We ran DFT (r2SCAN) on an O atom (bonded to 4 In; 3.56 Å from the defect) (the lower in coupling of 2 such) at an O vacancy (charge 0; the missing O was bonded to 2 In and 1 Ga; nearest metals In at 1.9 Å, In at 2.1 Å, Ga at 2.1 Å, In at 3.4 Å and In at 3.5 Å) in a-InGaO (In:Ga = 3:1) (remark: such values missed their lab check; a learned potential made the glass; it may ionize in a larger cell) and found that its ¹⁷O quadrupolar coupling constant C_Q is -2.39 MHz and its quadrupolar asymmetry parameter η_Q is 0.26.